Simulation summary

a free-standing (-111) film of 5 cation layers cut from monoclinic (P21/c) Hf0.5Zr0.5O2, Hf and Zr in alternate planes, with 4 × (O replaced by 2 F) on each face per 44 Å² cell
functional: r2SCAN+rVV10
remark: not checked against measurements
mean bond length of F bound to 1 cation (at the face with the higher vacuum level): 1.89 Å
mean Bader charge of F bound to 1 cation (at the face with the higher vacuum level): -0.65 e
mean bond distance from F to its 2 nearest-neighbor cations at the surface where the vacuum level is higher: 2.08 Å
average Bader charge of F bonded to 2 cations at the surface with the higher vacuum level: -0.72 e
mean bond distance from F to its 3 nearest-neighbor cations at the surface where the vacuum level is higher: 2.24 Å
average Bader charge of F bonded to 3 cations at the surface with the higher vacuum level: -0.76 e

LaPt intermetallic (space group Cmcm, No. 63), r²SCAN geometry, a < c < b setting
functional: r2SCAN+SOC
areal ballistic conductance for transport normal to the (111) plane: 0.677 ×10¹⁵ S/m²